First-principles data

When tetrakis(dimethylamido)hafnium adsorbed on a full inhibitor layer of pivalic acid (bound by tBuCOOH → C5H9O2* + ½ H2; 3.4 per nm²), less one molecule per cell, on bare (111) face of copper (A = 1.48 nm², P = 10 Pa) is calculated with transition-state theory on r2SCAN+rVV10 (remark: not checked against measurements; the inhibitors move aside, over an unknown barrier; with estimated vibrations), the log10 of the equilibrium fractional coverage by the intact molecule, ignoring reactions (250 °C) is -1.7. We ran r2SCAN ΔSCF on an O atom (bonded to 2 Al at 1.73 to 1.84 Å and 1 Mg at 1.93 Å; bonded to the added Mg; 3.8 Å into the amorphous Al2O3 from the electrode's outer plane) at Mg on Al's site (2.5 Å into the amorphous Al2O3 from the electrode's outer plane) in a stack of a-Al2O3 between two Mo(110) contacts (6.2 extra O/nm²) (remark: atoms' shifts narrowly missed their lab check; one small model of the interface; the stack has a lower, rebuilt form) and found that its core-level O 1s binding-energy shift (relative to the same atom without the defect) is -0.92 eV. We ran DFT-r2SCAN on the C2/m CuAl(010) / 4 atomic planes of hcp Ru(0001) / C2/m CuAl(010) junction (bottom-to-top order, 1:11:1 commensurate interface supercell (surface cells per layer), max. strain 3.5%, layer-to-layer twist of close-packed rows 5°, then 5°) (remark: an idealized interface) and found that its interlayer spacing (between the Ru and the upper CuAl) is 2.14 Å, its shortest Ru-Al distance (between the Ru and the upper CuAl) is 2.50 Å and its shortest Ru-Cu distance (between the Ru and the upper CuAl) is 2.62 Å. When the reaction Mo(CH2CHCH)Cp(CO)2* → MoCp(CO)2* + CH2CHCH* on Mo(110) is calculated with harmonic transition-state theory on RPBE//rev-vdW-DF2, the log10 of the forward rate constant in s⁻¹ (200 °C) is 8.9, the log10 of the forward rate constant in s⁻¹ (300 °C) is 9.7, the log10 of the forward rate constant in s⁻¹ (400 °C) is 10.3 and the log10 of the backward rate constant in s⁻¹ (300 °C, per site at unit coverages) is 3.3. We ran PBEsol ΔSCF on r2SCAN+rVV10 geometries on an O atom (in C2H8HfInO3; bonded to Hf and In; accepting an H bond from O) of the adsorbed product of the step Hf-O-H* + InMe3 → Hf-O-InMe2* + CH4 (earlier: HfCl4 binds at O-H and loses Cl as HCl, then H2O replaces the grafted group's Cl with OH, releasing HCl (three times)) on low-cristobalite SiO2 (101) facet terminated by single silanols at 4.9/nm² (at a coverage of 0.61/nm²) (remark: not checked against measurements; the product may have lower forms) and found that its core-level O 1s binding-energy shift (relative to O bonded to 2 H in gaseous H2O) is -4.22 eV. When the reaction C3H9OSi* + H* → C3H10OSi at a full inhibitor layer of (dimethylamino)trimethylsilane (bound by SiMe3(NMe2) + H* → SiC3H9* + C2H7N; 2.5 per nm²) on amorphous HfO2 with 6.7 OH/nm² (1.19 nm² surface unit cell) is calculated with optB88-vdW//r2SCAN+rVV10 (remark: r2SCAN+rVV10 missed its lab check on layers' densities and losses; one patch of a glass that a learned potential made), the activation barrier is 0.74 eV, the reaction energy (to the adsorbed products) is 0.72 eV, the reaction energy (to the separated products) is 2.25 eV and the desorption energy of the gaseous product is 1.53 eV. When Sb on Al's site in α-Al2O3 (R-3c) (charge +2, no free-carrier scattering, 1e20 defects/cm³) is calculated with r2SCAN + T-matrix and Boltzmann transport (remark: this method missed its lab check on dopants that give free carriers; the defect's scattering is probably a little low), the mean phonon-defect scattering rate from the force-constant change alone (2 THz) is 0.19 ns⁻¹, the mean phonon-defect scattering rate from the force-constant change alone (3 THz) is 1.1 ns⁻¹, the mean phonon-defect scattering rate from the force-constant change alone (4 THz) is 3.9 ns⁻¹, the mean phonon-defect scattering rate from the force-constant change alone (6 THz) is 26 ns⁻¹, the mean phonon-defect scattering rate from the force-constant change alone (8 THz) is 75 ns⁻¹ and the mean phonon-defect scattering rate from the force-constant change alone (12 THz) is 140 ns⁻¹. We ran B2GP-PLYP-D3(BJ)//ωB97X-D3(BJ) on gaseous SbBr (name: antimony monobromide) (remark: not checked against measurements) and found that its vertical ionization energy is 8.22 eV, its adiabatic ionization energy is 8.18 eV, its vertical electron affinity is 1.38 eV, its adiabatic electron affinity is 1.53 eV and its anion vertical detachment energy is 1.57 eV. We ran r2SCAN+rVV10 on the etch step H(g) → H (on its neighbour Ge), with the surface's Ge-Ge parted (the first reaction of H• near the Si-Ge back bond of (*Ge)(*Si)SiH2; once the site has reacted with 1 H2) on Si0.5Ge0.5(100)-(2×1) with one H per dimer atom (at a site where one Ge atom starts bonded to Si at 2.39, Ge at 2.43, Ge at 2.44, Ge at 2.45 Å, 1.22 nm² cell) (remark: one random arrangement of the alloy) and found that its length of the new Ge-H bond in the product is 1.56 Å. We ran PBEsol ΔSCF on r2SCAN+rVV10 geometries on a Hf atom (in Cl3Hf; bonded to 3 Cl, and to 3 O of the surface) of the adsorbed product of the step O-H* + HfCl4 → O-HfCl3* + HCl on (0001) face of SiC (4H polytype) bearing one OH per uppermost Si atom (at a coverage of 1.02/nm²) (remark: not checked against measurements; an idealized termination; the product may have lower forms; less sure for a transition metal in a compound) and found that its core-level Hf 4f7/2 binding-energy shift (relative to Hf bonded to 4 Cl in gaseous HfCl4) is -2.54 eV. We ran PBE0-D3(BJ)//ωB97X-D3(BJ) on the H-loss channel forming CHCN⁻ in DEA to gaseous CH2CN (parent molecule: cyanomethyl radical) (remark: not checked against measurements) and found that its thermochemical threshold energy at 0 K is 2.41 eV. We ran r2SCAN+rVV10 on antipolar orthorhombic (Pbca) HfO2 with Ni on 3.12% of the cation sites and compensating vacancies on 1.56% of the O sites (stress-free, one quasi-random Hf31NiO63 cell) and found that its effective coordination number of Ni is 5.2, its mean bond length of Ni is 2.083 Å, its effective coordination number of Hf is 6.8, its mean bond length of Hf is 2.130 Å, its effective coordination number of O is 3.4 and its mean bond length of O is 2.127 Å. We ran ωB97M-V//ωB97X-D3(BJ) on the gas-phase dissociation Hf(OEt)⁺ → Hf + OEt⁺ (rearranged) (remark: not checked against measurements; an atom's spin-orbit lowering may be too small) and found that its dissociation energy at 0 K is 5.39 eV. We ran DFT-HSE06 on In-site Cd in free-standing InSe single layer (remark: such sites, shapes and spins missed their lab check) and found that its net spin moment (charge +1) is 0.0 μB, its distance from the Cd atom to its nearest neighbour, Se (charge +1) is 2.56 Å, its Bader charge of the Cd atom (charge +1) is 0.76 e, its net spin moment (charge 0) is 1 μB, its distance from the Cd atom to its nearest neighbour, Se (charge 0) is 2.62 Å and its Bader charge of the Cd atom (charge 0) is 0.61 e. When GaNb5Sn2 (I4/mcm, #140) (cell and coordinates from the r²SCAN meta-GGA) is calculated with DFT-PBEsol, the ballistic conductance per area (across the (001) plane) is 0.407 ×10¹⁵ S/m², the ballistic conductance per area (across the (100) plane) is 0.282 ×10¹⁵ S/m², the ballistic conductance per area (across the (110) plane) is 0.284 ×10¹⁵ S/m², the ballistic conductance per area (across the (101) plane) is 0.403 ×10¹⁵ S/m² and the ballistic conductance per area (across the (111) plane) is 0.391 ×10¹⁵ S/m². When the gas-phase reaction InMe2(NEt2) → InMe2 + NEt2 is calculated with a collision-limit estimate on ωB97M-V//PBE0-D3(BJ) (remark: not checked against measurements), the log10 of an upper bound on the high-pressure rate constant in s⁻¹ (200 °C) is -8.8, the log10 of an upper bound on the high-pressure rate constant in s⁻¹ (300 °C) is -3.8 and the log10 of an upper bound on the high-pressure rate constant in s⁻¹ (400 °C) is -0.3.